Relaxed structures from a DFT study of these cases:
- a 2-atom Mn cluster on Ag(111)
- a single Mn adatom on Ag(111)
- a 3-atom Mn cluster on Ag(111)
- a 4-atom Mn cluster on Ag(111)
- a 5-atom Mn cluster on Ag(111)
- a 6-atom Mn cluster on Ag(111)

They can include metastable forms and reference structures, such as a clean host or a free molecule. Learned potentials proposed many of the starting structures, and made any amorphous part.

A slab (Ag64Mn, net moment 5.2 μB), relaxed in r2SCAN+rVV10 with the first 32 atoms held:
65
Lattice="11.5315 0 0 5.7657 9.9866 0 0 0 25.6" pbc="T T F"
Ag 1.441 0.832 2
Ag 4.324 0.832 2
Ag 7.207 0.832 2
Ag 10.09 0.832 2
Ag 2.883 3.329 2
Ag 5.766 3.329 2
Ag 8.649 3.329 2
Ag 11.532 3.329 2
Ag 4.324 5.826 2
Ag 7.207 5.826 2
Ag 10.09 5.826 2
Ag 12.973 5.826 2
Ag 5.766 8.322 2
Ag 8.649 8.322 2
Ag 11.532 8.322 2
Ag 14.414 8.322 2
Ag 2.883 1.664 4.354
Ag 5.766 1.664 4.354
Ag 8.649 1.664 4.354
Ag 11.532 1.664 4.354
Ag 4.324 4.161 4.354
Ag 7.207 4.161 4.354
Ag 10.09 4.161 4.354
Ag 12.973 4.161 4.354
Ag 5.766 6.658 4.354
Ag 8.649 6.658 4.354
Ag 11.532 6.658 4.354
Ag 14.414 6.658 4.354
Ag 7.207 9.154 4.354
Ag 10.09 9.154 4.354
Ag 12.973 9.154 4.354
Ag 15.856 9.154 4.354
Ag 2.884 0 6.682
Ag 11.526 0 6.682
Ag 4.322 2.492 6.681
Ag 7.205 2.497 6.667
Ag 10.088 2.491 6.681
Ag 12.971 2.495 6.676
Ag 5.762 4.991 6.669
Ag 8.648 4.991 6.669
Ag 11.533 4.994 6.681
Ag 14.409 4.994 6.681
Ag 4.324 7.487 6.667
Ag 7.205 7.49 6.67
Ag 10.086 7.488 6.667
Ag 12.971 7.489 6.666
Ag 11.53 9.985 6.666
Ag 14.412 9.985 6.666
Ag 1.439 0.834 9.01
Ag 4.331 0.825 9.036
Ag 10.078 0.825 9.036
Ag 7.205 0.868 8.998
Ag 2.878 3.326 9.01
Ag 5.761 3.335 9.011
Ag 8.648 3.335 9.01
Ag 11.532 3.326 9.01
Ag 4.327 5.818 9.011
Ag 7.205 5.824 9.005
Ag 10.082 5.818 9.01
Ag 12.971 5.835 9.036
Ag 5.771 8.319 9.011
Ag 8.638 8.319 9.011
Ag 11.497 8.302 8.998
Ag 14.444 8.302 8.998
Mn 12.971 9.152 11.054

A slab (Ag64Mn, net moment 5.2 μB), relaxed in r2SCAN+rVV10 with the first 32 atoms held:
65
Lattice="11.5315 0 0 5.7657 9.9866 0 0 0 25.6" pbc="T T F"
Ag 1.441 0.832 2
Ag 4.324 0.832 2
Ag 7.207 0.832 2
Ag 10.09 0.832 2
Ag 2.883 3.329 2
Ag 5.766 3.329 2
Ag 8.649 3.329 2
Ag 11.532 3.329 2
Ag 4.324 5.826 2
Ag 7.207 5.826 2
Ag 10.09 5.826 2
Ag 12.973 5.826 2
Ag 5.766 8.322 2
Ag 8.649 8.322 2
Ag 11.532 8.322 2
Ag 14.414 8.322 2
Ag 2.883 1.664 4.354
Ag 5.766 1.664 4.354
Ag 8.649 1.664 4.354
Ag 11.532 1.664 4.354
Ag 4.324 4.161 4.354
Ag 7.207 4.161 4.354
Ag 10.09 4.161 4.354
Ag 12.973 4.161 4.354
Ag 5.766 6.658 4.354
Ag 8.649 6.658 4.354
Ag 11.532 6.658 4.354
Ag 14.414 6.658 4.354
Ag 7.207 9.154 4.354
Ag 10.09 9.154 4.354
Ag 12.973 9.154 4.354
Ag 15.856 9.154 4.354
Ag 2.881 -0.001 6.671
Ag 4.32 2.491 6.677
Ag 7.202 2.495 6.673
Ag 10.086 2.495 6.675
Ag 12.97 2.495 6.673
Ag 5.764 4.992 6.677
Ag 8.642 4.992 6.671
Ag 11.53 4.992 6.671
Ag 14.408 4.992 6.677
Ag 7.203 7.485 6.671
Ag 10.086 7.487 6.657
Ag 12.969 7.484 6.672
Ag 15.852 7.486 6.673
Ag 11.525 9.985 6.671
Ag 14.41 9.984 6.675
Ag 17.294 9.984 6.675
Ag 1.432 0.837 9.01
Ag 4.319 0.819 9.033
Ag 7.207 0.836 9.01
Ag 10.085 0.829 9.009
Ag 2.88 3.327 9.009
Ag 5.759 3.327 9.009
Ag 8.64 3.318 9.01
Ag 11.531 3.318 9.01
Ag 4.319 5.82 9.009
Ag 7.212 5.828 9.033
Ag 10.086 5.78 8.998
Ag 12.96 5.827 9.033
Ag 5.752 8.32 9.01
Ag 8.607 8.341 8.997
Ag 11.562 8.339 8.998
Ag 14.418 8.319 9.01
Mn 10.082 7.486 11.048

A slab (Ag64Mn, net moment 4.7 μB), relaxed in RPBE with the first 32 atoms held:
65
Lattice="11.9102 0 0 5.9551 10.3145 0 0 0 26.4407" pbc="T T F"
Ag 1.488 0.859 2.066
Ag 4.466 0.859 2.066
Ag 7.444 0.859 2.066
Ag 10.421 0.859 2.066
Ag 2.978 3.438 2.066
Ag 5.955 3.438 2.066
Ag 8.933 3.438 2.066
Ag 11.911 3.438 2.066
Ag 4.466 6.017 2.066
Ag 7.444 6.017 2.066
Ag 10.421 6.017 2.066
Ag 13.399 6.017 2.066
Ag 5.955 8.595 2.066
Ag 8.933 8.595 2.066
Ag 11.911 8.595 2.066
Ag 14.887 8.595 2.066
Ag 2.978 1.719 4.497
Ag 5.955 1.719 4.497
Ag 8.933 1.719 4.497
Ag 11.911 1.719 4.497
Ag 4.466 4.298 4.497
Ag 7.444 4.298 4.497
Ag 10.421 4.298 4.497
Ag 13.399 4.298 4.497
Ag 5.955 6.877 4.497
Ag 8.933 6.877 4.497
Ag 11.911 6.877 4.497
Ag 14.887 6.877 4.497
Ag 7.444 9.455 4.497
Ag 10.421 9.455 4.497
Ag 13.399 9.455 4.497
Ag 16.377 9.455 4.497
Ag 2.981 0.002 6.892
Ag 11.906 0.002 6.892
Ag 1.488 2.578 6.885
Ag 4.466 2.574 6.892
Ag 7.444 2.574 6.882
Ag 10.421 2.574 6.892
Ag 5.954 5.156 6.878
Ag 8.933 5.156 6.878
Ag 11.914 5.159 6.892
Ag 14.883 5.159 6.892
Ag 7.443 7.737 6.878
Ag 10.424 7.737 6.882
Ag 13.399 7.738 6.88
Ag 16.373 7.737 6.882
Ag 11.912 10.313 6.88
Ag 14.885 10.313 6.88
Ag 1.488 0.863 9.296
Ag 4.476 0.853 9.323
Ag 7.443 0.899 9.3
Ag 10.41 0.853 9.323
Ag 2.974 3.436 9.296
Ag 5.952 3.447 9.294
Ag 8.934 3.447 9.294
Ag 11.913 3.436 9.296
Ag 4.473 6.01 9.294
Ag 7.443 6.016 9.289
Ag 10.414 6.01 9.294
Ag 13.399 6.028 9.323
Ag 5.963 8.592 9.295
Ag 8.923 8.592 9.294
Ag 11.875 8.575 9.3
Ag 14.922 8.575 9.3
Mn 13.399 9.454 11.358

A slab (Ag64Mn, net moment 4.8 μB), relaxed in PBEsol with the first 32 atoms held:
65
Lattice="11.467 0 0 5.7335 9.9307 0 0 0 25.4569" pbc="T T F"
Ag 1.433 0.827 1.989
Ag 4.3 0.827 1.989
Ag 7.167 0.827 1.989
Ag 10.034 0.827 1.989
Ag 2.867 3.31 1.989
Ag 5.734 3.31 1.989
Ag 8.601 3.31 1.989
Ag 11.467 3.31 1.989
Ag 4.3 5.793 1.989
Ag 7.167 5.793 1.989
Ag 10.034 5.793 1.989
Ag 12.901 5.793 1.989
Ag 5.734 8.275 1.989
Ag 8.601 8.275 1.989
Ag 11.467 8.275 1.989
Ag 14.333 8.275 1.989
Ag 2.867 1.655 4.33
Ag 5.734 1.655 4.33
Ag 8.601 1.655 4.33
Ag 11.467 1.655 4.33
Ag 4.3 4.138 4.33
Ag 7.167 4.138 4.33
Ag 10.034 4.138 4.33
Ag 12.901 4.138 4.33
Ag 5.734 6.621 4.33
Ag 8.601 6.621 4.33
Ag 11.467 6.621 4.33
Ag 14.333 6.621 4.33
Ag 7.167 9.103 4.33
Ag 10.034 9.103 4.33
Ag 12.9 9.103 4.33
Ag 15.767 9.103 4.33
Ag 2.87 0.001 6.642
Ag 11.462 0.001 6.642
Ag 1.433 2.482 6.636
Ag 4.3 2.478 6.641
Ag 7.166 2.483 6.627
Ag 10.033 2.478 6.642
Ag 5.732 4.964 6.629
Ag 8.601 4.964 6.629
Ag 11.47 4.968 6.642
Ag 14.33 4.968 6.642
Ag 4.3 7.447 6.627
Ag 7.167 7.449 6.629
Ag 10.033 7.447 6.628
Ag 12.9 7.449 6.627
Ag 11.468 9.93 6.627
Ag 14.332 9.93 6.627
Ag 1.433 0.83 8.95
Ag 7.166 0.866 8.941
Ag 2.864 3.308 8.95
Ag 5.73 3.318 8.948
Ag 8.602 3.318 8.948
Ag 11.469 3.308 8.95
Ag 4.305 5.786 8.949
Ag 7.166 5.792 8.943
Ag 10.027 5.786 8.948
Ag 5.741 8.273 8.949
Ag 8.591 8.273 8.949
Ag 11.432 8.255 8.941
Ag 14.368 8.255 8.941
Ag 4.309 0.822 8.976
Ag 10.024 0.822 8.976
Ag 12.9 5.803 8.977
Mn 12.9 9.102 10.924

A slab (Ag64Mn2), relaxed in r2SCAN+rVV10 with the first 32 atoms held:
66
Lattice="11.5315 0 0 5.7657 9.9866 0 0 0 25.6" pbc="T T F"
Ag 1.441 0.832 2
Ag 4.324 0.832 2
Ag 7.207 0.832 2
Ag 10.09 0.832 2
Ag 2.883 3.329 2
Ag 5.766 3.329 2
Ag 8.649 3.329 2
Ag 11.532 3.329 2
Ag 4.324 5.826 2
Ag 7.207 5.826 2
Ag 10.09 5.826 2
Ag 12.973 5.826 2
Ag 5.766 8.322 2
Ag 8.649 8.322 2
Ag 11.532 8.322 2
Ag 14.414 8.322 2
Ag 2.883 1.664 4.354
Ag 5.766 1.664 4.354
Ag 8.649 1.664 4.354
Ag 11.532 1.664 4.354
Ag 4.324 4.161 4.354
Ag 7.207 4.161 4.354
Ag 10.09 4.161 4.354
Ag 12.973 4.161 4.354
Ag 5.766 6.658 4.354
Ag 8.649 6.658 4.354
Ag 11.532 6.658 4.354
Ag 14.414 6.658 4.354
Ag 7.207 9.154 4.354
Ag 10.09 9.154 4.354
Ag 12.973 9.154 4.354
Ag 15.856 9.154 4.354
Ag 8.646 0.003 6.673
Ag 11.532 0.003 6.673
Ag 1.44 2.495 6.675
Ag 4.323 2.497 6.675
Ag 7.206 2.495 6.675
Ag 10.089 2.5 6.695
Ag 2.881 4.991 6.673
Ag 5.765 4.991 6.673
Ag 8.645 4.985 6.685
Ag 11.532 4.985 6.685
Ag 4.323 7.49 6.67
Ag 7.209 7.492 6.678
Ag 10.089 7.492 6.689
Ag 12.969 7.492 6.678
Ag 8.64 9.985 6.663
Ag 11.538 9.985 6.663
Ag 1.413 0.825 9.035
Ag 4.323 0.781 8.97
Ag 7.231 0.825 9.035
Ag 10.088 0.828 9.019
Ag 8.637 3.323 9.046
Ag 11.54 3.323 9.046
Ag 2.875 3.357 9.025
Ag 5.77 3.358 9.024
Ag 4.322 5.833 9.01
Ag 7.209 5.831 9.011
Ag 10.088 5.819 9.007
Ag 12.968 5.831 9.012
Ag 5.761 8.321 9.01
Ag 8.638 8.323 9.036
Ag 11.539 8.323 9.036
Ag 14.416 8.321 9.01
Mn 2.939 1.649 11.136
Mn 5.704 1.653 11.136

A slab (Ag64Mn2), relaxed in r2SCAN+rVV10 with the first 32 atoms held:
66
Lattice="11.5315 0 0 5.7657 9.9866 0 0 0 25.6" pbc="T T F"
Ag 1.441 0.832 2
Ag 4.324 0.832 2
Ag 7.207 0.832 2
Ag 10.09 0.832 2
Ag 2.883 3.329 2
Ag 5.766 3.329 2
Ag 8.649 3.329 2
Ag 11.532 3.329 2
Ag 4.324 5.826 2
Ag 7.207 5.826 2
Ag 10.09 5.826 2
Ag 12.973 5.826 2
Ag 5.766 8.322 2
Ag 8.649 8.322 2
Ag 11.532 8.322 2
Ag 14.414 8.322 2
Ag 2.883 1.664 4.354
Ag 5.766 1.664 4.354
Ag 8.649 1.664 4.354
Ag 11.532 1.664 4.354
Ag 4.324 4.161 4.354
Ag 7.207 4.161 4.354
Ag 10.09 4.161 4.354
Ag 12.973 4.161 4.354
Ag 5.766 6.658 4.354
Ag 8.649 6.658 4.354
Ag 11.532 6.658 4.354
Ag 14.414 6.658 4.354
Ag 7.207 9.154 4.354
Ag 10.09 9.154 4.354
Ag 12.973 9.154 4.354
Ag 15.856 9.154 4.354
Ag 4.325 2.497 6.678
Ag 7.205 2.497 6.666
Ag 10.084 2.493 6.678
Ag 12.968 2.494 6.677
Ag 2.882 4.993 6.68
Ag 5.765 4.989 6.678
Ag 8.642 4.994 6.672
Ag 11.527 4.99 6.677
Ag 7.196 7.483 6.689
Ag 10.088 7.489 6.678
Ag 12.974 7.49 6.679
Ag 15.852 7.492 6.678
Ag 5.763 9.98 6.672
Ag 8.648 9.985 6.678
Ag 11.519 9.979 6.663
Ag 14.413 9.984 6.666
Ag 1.443 0.828 9.009
Ag 4.316 0.835 9.032
Ag 7.157 0.803 8.968
Ag 10.117 0.838 9.022
Ag 2.876 3.327 9.011
Ag 5.74 3.348 9.039
Ag 8.667 3.347 9.024
Ag 11.534 3.33 9.014
Ag 4.319 5.823 9.016
Ag 7.203 5.812 9.046
Ag 10.087 5.828 9.009
Ag 12.968 5.821 9.011
Ag 5.753 8.325 9.046
Ag 8.64 8.317 9.008
Ag 11.529 8.313 9.031
Ag 14.418 8.291 9.041
Mn 8.609 0.051 11.134
Mn 7.222 2.438 11.134

A slab (Ag64Mn2, net moment 0.2 μB), relaxed in r2SCAN+rVV10 with the first 32 atoms held:
66
Lattice="11.5315 0 0 5.7657 9.9866 0 0 0 25.6" pbc="T T F"
Ag 1.441 0.832 2
Ag 4.324 0.832 2
Ag 7.207 0.832 2
Ag 10.09 0.832 2
Ag 2.883 3.329 2
Ag 5.766 3.329 2
Ag 8.649 3.329 2
Ag 11.532 3.329 2
Ag 4.324 5.826 2
Ag 7.207 5.826 2
Ag 10.09 5.826 2
Ag 12.973 5.826 2
Ag 5.766 8.322 2
Ag 8.649 8.322 2
Ag 11.532 8.322 2
Ag 14.414 8.322 2
Ag 2.883 1.664 4.354
Ag 5.766 1.664 4.354
Ag 8.649 1.664 4.354
Ag 11.532 1.664 4.354
Ag 4.324 4.161 4.354
Ag 7.207 4.161 4.354
Ag 10.09 4.161 4.354
Ag 12.973 4.161 4.354
Ag 5.766 6.658 4.354
Ag 8.649 6.658 4.354
Ag 11.532 6.658 4.354
Ag 14.414 6.658 4.354
Ag 7.207 9.154 4.354
Ag 10.09 9.154 4.354
Ag 12.973 9.154 4.354
Ag 15.856 9.154 4.354
Ag 2.884 -0.001 6.683
Ag 11.522 0 6.685
Ag 4.321 2.489 6.683
Ag 7.203 2.496 6.666
Ag 10.086 2.488 6.685
Ag 12.969 2.494 6.676
Ag 5.76 4.989 6.67
Ag 8.647 4.989 6.67
Ag 11.533 4.994 6.684
Ag 14.405 4.995 6.684
Ag 4.322 7.486 6.666
Ag 7.203 7.489 6.67
Ag 10.085 7.487 6.666
Ag 12.969 7.487 6.663
Ag 11.528 9.984 6.662
Ag 14.411 9.984 6.663
Ag 1.436 0.832 9.011
Ag 4.333 0.821 9.038
Ag 7.201 0.867 8.997
Ag 2.875 3.325 9.011
Ag 5.759 3.332 9.014
Ag 8.645 3.332 9.014
Ag 11.529 3.324 9.011
Ag 4.325 5.816 9.013
Ag 7.202 5.822 9.007
Ag 10.08 5.817 9.012
Ag 12.968 5.841 9.046
Ag 5.768 8.317 9.012
Ag 8.637 8.317 9.012
Ag 11.494 8.301 8.998
Ag 14.443 8.299 8.997
Ag 10.068 0.819 9.05
Mn 12.971 9.149 11.042
Mn 12.948 9.688 13.617

A slab (Ag64Mn2, net moment 9.1 μB), relaxed in RPBE with the first 32 atoms held:
66
Lattice="11.9102 0 0 5.9551 10.3145 0 0 0 26.4407" pbc="T T F"
Ag 1.488 0.859 2.066
Ag 4.466 0.859 2.066
Ag 7.444 0.859 2.066
Ag 10.421 0.859 2.066
Ag 2.978 3.438 2.066
Ag 5.955 3.438 2.066
Ag 8.933 3.438 2.066
Ag 11.911 3.438 2.066
Ag 4.466 6.017 2.066
Ag 7.444 6.017 2.066
Ag 10.421 6.017 2.066
Ag 13.399 6.017 2.066
Ag 5.955 8.595 2.066
Ag 8.933 8.595 2.066
Ag 11.911 8.595 2.066
Ag 14.887 8.595 2.066
Ag 2.978 1.719 4.497
Ag 5.955 1.719 4.497
Ag 8.933 1.719 4.497
Ag 11.911 1.719 4.497
Ag 4.466 4.298 4.497
Ag 7.444 4.298 4.497
Ag 10.421 4.298 4.497
Ag 13.399 4.298 4.497
Ag 5.955 6.877 4.497
Ag 8.933 6.877 4.497
Ag 11.911 6.877 4.497
Ag 14.887 6.877 4.497
Ag 7.444 9.455 4.497
Ag 10.421 9.455 4.497
Ag 13.399 9.455 4.497
Ag 16.377 9.455 4.497
Ag 0.008 0.006 6.886
Ag 2.974 0.003 6.881
Ag 5.958 0.003 6.881
Ag 8.925 0.006 6.886
Ag 1.493 2.578 6.889
Ag 4.466 2.575 6.889
Ag 7.44 2.577 6.889
Ag 10.421 2.583 6.9
Ag 2.977 5.149 6.889
Ag 5.955 5.149 6.889
Ag 8.931 5.152 6.891
Ag 11.912 5.152 6.891
Ag 4.466 7.734 6.878
Ag 7.447 7.739 6.886
Ag 10.422 7.74 6.899
Ag 13.396 7.739 6.886
Ag 4.466 0.794 9.274
Ag 1.457 0.86 9.337
Ag 7.476 0.86 9.337
Ag 10.422 0.857 9.29
Ag 8.924 3.439 9.321
Ag 11.918 3.439 9.321
Ag 2.974 3.465 9.333
Ag 5.958 3.465 9.333
Ag 4.466 6.026 9.294
Ag 7.446 6.023 9.293
Ag 10.421 6.012 9.293
Ag 13.397 6.023 9.293
Ag 5.95 8.597 9.291
Ag 8.92 8.594 9.32
Ag 11.924 8.594 9.32
Ag 14.893 8.596 9.29
Mn 3.091 1.665 11.446
Mn 5.841 1.666 11.446

A slab (Ag64Mn2), relaxed in PBEsol with the first 32 atoms held:
66
Lattice="11.467 0 0 5.7335 9.9307 0 0 0 25.4569" pbc="T T F"
Ag 1.433 0.827 1.989
Ag 4.3 0.827 1.989
Ag 7.167 0.827 1.989
Ag 10.034 0.827 1.989
Ag 2.867 3.31 1.989
Ag 5.734 3.31 1.989
Ag 8.601 3.31 1.989
Ag 11.467 3.31 1.989
Ag 4.3 5.793 1.989
Ag 7.167 5.793 1.989
Ag 10.034 5.793 1.989
Ag 12.901 5.793 1.989
Ag 5.734 8.275 1.989
Ag 8.601 8.275 1.989
Ag 11.467 8.275 1.989
Ag 14.333 8.275 1.989
Ag 2.867 1.655 4.33
Ag 5.734 1.655 4.33
Ag 8.601 1.655 4.33
Ag 11.467 1.655 4.33
Ag 4.3 4.138 4.33
Ag 7.167 4.138 4.33
Ag 10.034 4.138 4.33
Ag 12.901 4.138 4.33
Ag 5.734 6.621 4.33
Ag 8.601 6.621 4.33
Ag 11.467 6.621 4.33
Ag 14.333 6.621 4.33
Ag 7.167 9.103 4.33
Ag 10.034 9.103 4.33
Ag 12.9 9.103 4.33
Ag 15.767 9.103 4.33
Ag 0.002 0.005 6.635
Ag 8.598 0.005 6.635
Ag 1.434 2.481 6.638
Ag 4.3 2.484 6.631
Ag 7.166 2.481 6.637
Ag 2.866 4.963 6.633
Ag 5.734 4.963 6.633
Ag 8.598 4.958 6.645
Ag 11.469 4.958 6.645
Ag 4.3 7.449 6.629
Ag 7.169 7.449 6.637
Ag 12.898 7.449 6.637
Ag 10.034 7.45 6.649
Ag 8.591 9.928 6.621
Ag 11.476 9.928 6.621
Ag 10.034 2.486 6.653
Ag 4.3 0.768 8.89
Ag 4.3 5.805 8.948
Ag 10.033 5.787 8.949
Ag 5.729 8.276 8.948
Ag 14.337 8.276 8.948
Ag 1.41 0.82 8.983
Ag 7.189 0.82 8.983
Ag 10.033 0.825 8.958
Ag 2.863 3.342 8.967
Ag 5.737 3.342 8.966
Ag 8.591 3.305 8.984
Ag 11.476 3.305 8.984
Ag 7.169 5.799 8.951
Ag 12.897 5.799 8.951
Ag 8.59 8.273 8.974
Ag 11.477 8.273 8.974
Mn 2.984 1.644 10.998
Mn 5.615 1.646 10.996

A slab (Ag64Mn2), relaxed in RPBE with the first 32 atoms held:
66
Lattice="11.9102 0 0 5.9551 10.3145 0 0 0 26.4407" pbc="T T F"
Ag 1.488 0.859 2.066
Ag 4.466 0.859 2.066
Ag 7.444 0.859 2.066
Ag 10.421 0.859 2.066
Ag 2.978 3.438 2.066
Ag 5.955 3.438 2.066
Ag 8.933 3.438 2.066
Ag 11.911 3.438 2.066
Ag 4.466 6.017 2.066
Ag 7.444 6.017 2.066
Ag 10.421 6.017 2.066
Ag 13.399 6.017 2.066
Ag 5.955 8.595 2.066
Ag 8.933 8.595 2.066
Ag 11.911 8.595 2.066
Ag 14.887 8.595 2.066
Ag 2.978 1.719 4.497
Ag 5.955 1.719 4.497
Ag 8.933 1.719 4.497
Ag 11.911 1.719 4.497
Ag 4.466 4.298 4.497
Ag 7.444 4.298 4.497
Ag 10.421 4.298 4.497
Ag 13.399 4.298 4.497
Ag 5.955 6.877 4.497
Ag 8.933 6.877 4.497
Ag 11.911 6.877 4.497
Ag 14.887 6.877 4.497
Ag 7.444 9.455 4.497
Ag 10.421 9.455 4.497
Ag 13.399 9.455 4.497
Ag 16.377 9.455 4.497
Ag 2.983 0.003 6.892
Ag 11.905 0.004 6.893
Ag 1.49 2.58 6.885
Ag 4.467 2.575 6.892
Ag 7.445 2.572 6.885
Ag 10.422 2.574 6.893
Ag 5.954 5.158 6.88
Ag 8.936 5.158 6.88
Ag 11.917 5.163 6.895
Ag 14.882 5.163 6.895
Ag 7.445 7.739 6.88
Ag 10.431 7.742 6.889
Ag 13.4 7.74 6.881
Ag 16.369 7.742 6.888
Ag 11.913 10.313 6.878
Ag 14.886 10.313 6.879
Ag 1.489 0.865 9.296
Ag 4.481 0.853 9.32
Ag 7.444 0.886 9.311
Ag 10.406 0.852 9.324
Ag 2.975 3.439 9.297
Ag 5.955 3.446 9.295
Ag 8.934 3.446 9.296
Ag 11.914 3.439 9.297
Ag 4.472 6.016 9.297
Ag 7.445 6.019 9.292
Ag 10.418 6.017 9.297
Ag 13.4 6.042 9.334
Ag 5.96 8.595 9.296
Ag 8.929 8.595 9.296
Ag 11.893 8.587 9.325
Ag 14.908 8.585 9.324
Mn 13.405 9.471 11.423
Mn 13.47 9.766 13.973

A slab (Ag64Mn2), relaxed in PBEsol with the first 32 atoms held:
66
Lattice="11.467 0 0 5.7335 9.9307 0 0 0 25.4569" pbc="T T F"
Ag 1.433 0.827 1.989
Ag 4.3 0.827 1.989
Ag 7.167 0.827 1.989
Ag 10.034 0.827 1.989
Ag 2.867 3.31 1.989
Ag 5.734 3.31 1.989
Ag 8.601 3.31 1.989
Ag 11.467 3.31 1.989
Ag 4.3 5.793 1.989
Ag 7.167 5.793 1.989
Ag 10.034 5.793 1.989
Ag 12.901 5.793 1.989
Ag 5.734 8.275 1.989
Ag 8.601 8.275 1.989
Ag 11.467 8.275 1.989
Ag 14.333 8.275 1.989
Ag 2.867 1.655 4.33
Ag 5.734 1.655 4.33
Ag 8.601 1.655 4.33
Ag 11.467 1.655 4.33
Ag 4.3 4.138 4.33
Ag 7.167 4.138 4.33
Ag 10.034 4.138 4.33
Ag 12.901 4.138 4.33
Ag 5.734 6.621 4.33
Ag 8.601 6.621 4.33
Ag 11.467 6.621 4.33
Ag 14.333 6.621 4.33
Ag 7.167 9.103 4.33
Ag 10.034 9.103 4.33
Ag 12.9 9.103 4.33
Ag 15.767 9.103 4.33
Ag 2.869 0.001 6.634
Ag 5.733 -0.001 6.631
Ag 11.464 0 6.64
Ag 1.44 2.483 6.644
Ag 4.303 2.48 6.641
Ag 7.166 2.493 6.619
Ag 10.033 2.478 6.649
Ag 5.731 4.957 6.638
Ag 8.602 4.964 6.635
Ag 11.472 4.97 6.645
Ag 4.298 7.444 6.632
Ag 7.166 7.446 6.63
Ag 10.036 7.449 6.634
Ag 12.9 7.451 6.639
Ag 14.342 9.924 6.621
Ag 14.331 4.964 6.652
Ag 7.222 0.866 8.888
Ag 7.165 5.791 8.948
Ag 5.737 8.268 8.949
Ag 8.589 8.268 8.949
Ag 1.426 0.826 8.952
Ag 4.268 0.813 8.972
Ag 10.039 0.817 8.983
Ag 2.872 3.305 8.98
Ag 5.729 3.319 8.993
Ag 8.604 3.324 8.968
Ag 11.473 3.312 8.95
Ag 4.305 5.788 8.956
Ag 10.031 5.789 8.952
Ag 12.9 5.804 8.981
Ag 11.44 8.26 8.976
Ag 14.359 8.255 8.973
Mn 5.791 1.488 11.011
Mn 12.88 9.211 10.992

A slab (Ag64Mn3, net moment 4.7 μB), relaxed in r2SCAN+rVV10 with the first 32 atoms held:
67
Lattice="11.5315 0 0 5.7657 9.9866 0 0 0 25.6" pbc="T T F"
Ag 1.441 0.832 2
Ag 4.324 0.832 2
Ag 7.207 0.832 2
Ag 10.09 0.832 2
Ag 2.883 3.329 2
Ag 5.766 3.329 2
Ag 8.649 3.329 2
Ag 11.532 3.329 2
Ag 4.324 5.826 2
Ag 7.207 5.826 2
Ag 10.09 5.826 2
Ag 12.973 5.826 2
Ag 5.766 8.322 2
Ag 8.649 8.322 2
Ag 11.532 8.322 2
Ag 14.414 8.322 2
Ag 2.883 1.664 4.354
Ag 5.766 1.664 4.354
Ag 8.649 1.664 4.354
Ag 11.532 1.664 4.354
Ag 4.324 4.161 4.354
Ag 7.207 4.161 4.354
Ag 10.09 4.161 4.354
Ag 12.973 4.161 4.354
Ag 5.766 6.658 4.354
Ag 8.649 6.658 4.354
Ag 11.532 6.658 4.354
Ag 14.414 6.658 4.354
Ag 7.207 9.154 4.354
Ag 10.09 9.154 4.354
Ag 12.973 9.154 4.354
Ag 15.856 9.154 4.354
Ag 8.643 0.004 6.657
Ag 1.438 2.489 6.686
Ag 4.319 2.501 6.691
Ag 7.202 2.493 6.687
Ag 10.087 2.495 6.669
Ag 5.767 4.986 6.657
Ag 8.646 4.992 6.669
Ag 11.532 4.994 6.677
Ag 14.402 4.986 6.661
Ag 7.201 7.485 6.67
Ag 10.082 7.49 6.686
Ag 12.961 7.483 6.661
Ag 15.851 7.487 6.689
Ag 8.636 9.979 6.691
Ag 11.533 9.979 6.692
Ag 17.29 9.983 6.67
Ag 1.427 0.833 9.044
Ag 4.313 0.826 9.007
Ag 7.199 0.84 9.042
Ag 10.078 0.865 9.021
Ag 2.864 3.319 9.042
Ag 5.769 3.317 9.042
Ag 8.65 3.329 9.016
Ag 11.524 3.331 9.016
Ag 4.323 5.745 8.974
Ag 7.23 5.798 9.02
Ag 10.088 5.818 9.016
Ag 12.956 5.816 9.047
Ag 5.803 8.343 9.014
Ag 8.642 8.309 9.044
Ag 11.514 8.311 9.042
Ag 14.344 8.361 8.974
Mn 5.728 6.65 11.13
Mn 14.516 6.716 11.127
Mn 15.831 9.124 11.13

A slab (Ag64Mn3, net moment 4.7 μB), relaxed in r2SCAN+rVV10 with the first 32 atoms held:
67
Lattice="11.5315 0 0 5.7657 9.9866 0 0 0 25.6" pbc="T T F"
Ag 1.441 0.832 2
Ag 4.324 0.832 2
Ag 7.207 0.832 2
Ag 10.09 0.832 2
Ag 2.883 3.329 2
Ag 5.766 3.329 2
Ag 8.649 3.329 2
Ag 11.532 3.329 2
Ag 4.324 5.826 2
Ag 7.207 5.826 2
Ag 10.09 5.826 2
Ag 12.973 5.826 2
Ag 5.766 8.322 2
Ag 8.649 8.322 2
Ag 11.532 8.322 2
Ag 14.414 8.322 2
Ag 2.883 1.664 4.354
Ag 5.766 1.664 4.354
Ag 8.649 1.664 4.354
Ag 11.532 1.664 4.354
Ag 4.324 4.161 4.354
Ag 7.207 4.161 4.354
Ag 10.09 4.161 4.354
Ag 12.973 4.161 4.354
Ag 5.766 6.658 4.354
Ag 8.649 6.658 4.354
Ag 11.532 6.658 4.354
Ag 14.414 6.658 4.354
Ag 7.207 9.154 4.354
Ag 10.09 9.154 4.354
Ag 12.973 9.154 4.354
Ag 15.856 9.154 4.354
Ag 0.005 0.001 6.683
Ag 5.769 0.015 6.66
Ag 4.321 2.498 6.687
Ag 7.213 2.497 6.687
Ag 10.096 2.502 6.68
Ag 12.974 2.501 6.682
Ag 2.89 4.993 6.674
Ag 5.767 5.001 6.687
Ag 8.64 4.988 6.66
Ag 11.538 4.997 6.676
Ag 7.22 7.493 6.685
Ag 10.098 7.489 6.672
Ag 12.976 7.488 6.677
Ag 15.855 7.493 6.682
Ag 8.656 9.98 6.685
Ag 14.415 9.984 6.681
Ag 1.448 0.829 9.019
Ag 4.321 0.841 9.041
Ag 7.221 0.842 9.039
Ag 10.1 0.831 9.017
Ag 2.884 3.324 9.042
Ag 5.768 3.333 9.011
Ag 8.652 3.319 9.038
Ag 11.534 3.294 9.037
Ag 4.334 5.835 9.041
Ag 7.202 5.832 9.04
Ag 10.032 5.786 8.98
Ag 13.027 5.8 9.02
Ag 5.776 8.326 9.018
Ag 14.449 8.345 9.038
Ag 11.54 8.399 8.981
Ag 8.643 8.331 9.06
Mn 11.519 5.031 11.14
Mn 10.199 7.431 11.139
Mn 12.936 7.49 11.141
